r2SCAN meta-GGA gives Pd3Cu2PbAgO8 (space group C2/m) a theoretical density of 6.80 g/cc, an energy relative to competing phases of 17 meV/atom and a cohesive energy per atom of 3.92 eV/atom.

r2SCAN meta-GGA predicts that Li2ThGe2 (space group P4/nmm) (no spin) has a theoretical density of 6.92 g/cc, a cohesive energy per atom of 3.96 eV/atom and a density of states at the Fermi level of 0.16 per eV per atom.

r²SCAN+U gives MnBaF6 (space group R-3m) a heat of formation of -3.3 eV/atom.

HSE06 hybrid DFT gives ZnKAs (space group P-6m2) a calculated band gap of 1.1 eV.

r2SCAN meta-GGA predicts that C15 Rh2La has a theoretical density of 10.22 g/cc, an energy relative to competing phases of -105 meV/atom, a cohesive energy per atom of 5.67 eV/atom and a density of states at the Fermi level of 0.41 per eV per atom.

r²SCAN+U gives MoSmO3 (space group Pnma) (remark: 4f moments left out) a maximum local moment m_max of 1.68 μB, a net magnetization of 0.00 T and an energetic preference for ferromagnetism over the lowest-lying alternative ordering of -67 meV per magnetic atom.

DFT (PBE) gives PdNa2O2 (space group Immm) a total magnetic moment per atom of 0.0 μB/atom.

HSE06 hybrid DFT predicts that ReBe2KN4 (space group P3) has a calculated minimum direct energy gap of 3.53 eV.